At the r2SCAN level, Ti6N (P-31m) shows an elongation of the equilibrium crystal shape of 1.21, a flatness of the minimum-surface-energy crystal shape of 1, a fraction of the Wulff shape covered by the predominant {hkl} family of 38 %, a weighted surface energy of the Wulff shape of 2.16 J/m2, a 5 nm particle formation energy of -0.341 eV/atom and an equilibrium morphology sphericity of 0.95.